a-InGaZnO4 obtained at a quenching rate of 3 K ps⁻¹, O vacancy (charge +1; the missing O was bonded to 2 In and 1 Zn; nearest metals In at 2.0 Å, In at 2.1 Å, Zn at 2.1 Å, Ga at 2.9 Å and Zn at 3.4 Å) / HSE06 on r2SCAN geometries (remark: not checked against measurements; a learned potential made the glass; this form is never the stable one in HSE06) / overall ESR hyperfine broadening from In, Ga and H nuclei (standard deviation σ): 374.6 mT / RMS field spread σ_B of the whole In, Ga and H EPR hyperfine pattern about its center of gravity (largest single-nucleus contribution excluded): 101.0 mT / PR_spin (fraction of cell, ≈170 atoms): 0.044